Calculated properties

When trigonal magnesium cadmium tin sulfide MgCdSnS₃ [P3m1] (-0.5% (112̄0) biaxial strain) is calculated with LDA, the energy relative to the unstrained structure is 0.426 meV per atom and the mean biaxial stress (tension positive) is -0.681 GPa.

When hexagonal cesium actinium selenide CsAcSe₂ [P6₃/mmc] (-0.8% (112̄0) biaxial strain) is calculated with optB86b-vdW, the energy relative to the unstrained structure is 0.911 meV per atom and the mean biaxial stress (tension positive) is -0.459 GPa.

We ran rigid-ion Morse (force field) on rhombohedral BaTiO₃ (+0.8% (112̄0) biaxial strain) (remark: doubtful) and found that its energy relative to the unstrained structure is 1.735 meV per atom and its mean biaxial stress (tension positive) is 2.686 GPa.

We ran PBEsol on tetragonal LuScAs₂O₈ [I4̄m2] (+3% shear, axes [001] and [100]) and found that its energy relative to the unstrained structure is 2.534 meV per atom and its shear stress σs is 2.245 GPa.

We ran PBEsol on monoclinic In₃GaP₂Sb₂ [C2] (+3% (100) biaxial strain, out-of-plane dimension fixed) and found that its energy relative to the unstrained structure is 17.97 meV per atom and its mean biaxial stress (tension positive) is 3.212 GPa.

When CaHfGeO5 [C2/c] (+3% biaxial strain in the (001) plane, other dimensions held) is calculated with PBEsol, the energy relative to the unstrained structure is 18.36 meV per atom and the mean biaxial stress (tension positive) is 6.921 GPa.

We ran PET-OMat-S+D3(BJ) (machine-learned potential) on RbKSb2S4 [C2] (-0.8% biaxial strain in the (001) plane) and found that its energy relative to the unstrained structure is 0.481 meV per atom and its mean biaxial stress (tension positive) is -0.327 GPa.

When tetragonal TmBi₂O₄Br [P4/mmm] (+1.5% (001) biaxial strain) is calculated with PBEsol+U (remark: doubtful: the cells may be in different spin or electronic states, so their differences needn't come from the stated change), the energy relative to the unstrained structure is -128.2 meV per atom.

We ran r2SCAN on monoclinic Cd₄SnGeO₈ [C2/m] (+1.5% (010) biaxial strain) and found that its energy relative to the unstrained structure is 3.838 meV per atom and its mean biaxial stress (tension positive) is 3.092 GPa.

We ran r2SCAN+SOC on trigonal Sn₂Ge₇Si₃ [P3m1] (+3% shear, axes [11̄00] and [112̄0]) and found that its energy relative to the unstrained structure is 3.292 meV per atom and its shear stress σs is 1.483 GPa.

When open-framework Si (Si24) (-0.8% uniaxial deformation along [010]) is calculated with r2SCAN, the energy relative to the unstrained structure is 0.835 meV per atom and the uniaxial stress (tension positive) is -1.538 GPa.

We ran GFN1-xTB (tight binding) on InAl4PAs4 [R3m] (+1% biaxial strain in the (0001) plane) and found that its energy relative to the unstrained structure is 1.578 meV per atom and its mean biaxial stress (tension positive) is 1.113 GPa.

When rhombohedral Hg₂Zn₄S₅Se [R3m] (+2% (0001) biaxial strain, out-of-plane dimension fixed) is calculated with r2SCAN, the energy relative to the unstrained structure is 7.911 meV per atom and the mean biaxial stress (tension positive) is 2.745 GPa.

When cubic chromium germanide CrGe [P2₁3] (+0.5% (001) biaxial strain) is calculated with HISS (remark: doubtful), the energy relative to the unstrained structure is 0.193 meV per atom and the mean biaxial stress (tension positive) is 0.254 GPa.

When tetragonal intermetallic Ta₂Co [I4/mcm] (-1% (110) biaxial strain) is calculated with EAM (force field), the energy relative to the unstrained structure is 2.537 meV per atom and the mean biaxial stress (tension positive) is -2.616 GPa.

When CuGaCl4 [I-4] (+2% biaxial strain in the (001) plane) is calculated with PBEsol, the energy relative to the unstrained structure is 0.379 meV per atom and the mean biaxial stress (tension positive) is 0.121 GPa.